CoFe intermetallic in R-3m, #166, R-3m before relaxation by DFT (r2SCAN) => net magnetization 2.28 Bohr magnetons per atom; vs observed: CoFe (ordered CsCl type, Pm-3m): saturation moment per atom 2.5 μB (298 K, atomically ordered, approximate value)
FeCu3Co4Mn4Ni4 in I4mm, at 2.5 GPa by DFT (r2SCAN) => net magnetization 1.60 Bohr magnetons per atom
tungsten vanadium sulfide WVS4 in P-6m2, #187 by r2SCAN+rVV10 => net magnetization 0.16 Bohr magnetons per atom
Fe2GeSi in P-6m2 by DFT (r2SCAN) => net magnetization 0.87 Bohr magnetons per atom; vs observed: FeSi0.5Ge0.5 (alloy, P213): saturation moment per atom 0.1 μB (polycrystal, spontaneous moment)
titanium vanadium oxide TiVO4 in Cmmm, #65, +1.2% (100) biaxial strain by DFT (PBEsol) => net magnetization 0.17 Bohr magnetons per atom
NiPS3 in C2/m by HSEsol => net magnetization 0.00 Bohr magnetons per atom
Mn3HgOF6 in P63mc, #186 by PBE+U => net magnetization 0.00 Bohr magnetons per atom
hafnium vanadium sulfide Hf3VS8 in P-3m1, #164, -1% (0001) biaxial strain by rVV10 => net magnetization 0.08 Bohr magnetons per atom